DFT results

- NaCu₂O₂ [Pnma]: r2SCAN+rVV10 volume 12 A^3/atom
- AgCd₂AlS₄ [Pmn2₁]: r2SCAN+rVV10 volume 23 A^3/atom
- Ca₉Ge₃O₂ [P3̄m1]: r2SCAN meta-GGA volume 23 A^3/atom
- ordered CuAlTe₀.₅S₁.₅ [C2]: HSE06 hybrid DFT volume 21 A^3/atom
- BaSrZrNbO₆ [F4̄3m]: r2SCAN meta-GGA volume 14 A^3/atom
- CoNiCuGe2 [Pmma]: r2SCAN meta-GGA volume 13 A^3/atom
- NaGdTiO₄ [Pbcm]: r2SCAN meta-GGA volume 13 A^3/atom
- CaAg10Zn2 [Fmmm]: r2SCAN meta-GGA volume 18 A^3/atom